First-principles data

Compound & System & Theory & Remark & Internuclear distance of the nitrogen-hydrogen bond [Å] & Internuclear distance of the nitrogen-silicon bond [Å] & Substrate–adsorbate bond distance d(N–Ru) [Å] & H-to-acceptor distance in the hydrogen bond received from nitrogen [Å] \\
\hline
β-Si$_{3}$N$_{4}$(0001) slab terminated by 6.0 NH$_{2}$ and 6.0 NH per square nanometer of surface & surface N atom (bonded to H and Si, and to Ru of the adsorbate; accepting an H bond from N; level with the adsorbate-free surface's top heavy atom) beside the adsorbed product of the step N-H* + Ru(EtCp)2 → N-Ru(EtCp)* + EtCpH, θ = 0.67 nm⁻² & r2SCAN+rVV10 & the product may have lower forms & 1.01 & 1.70 & 1.94 & 2.37 \\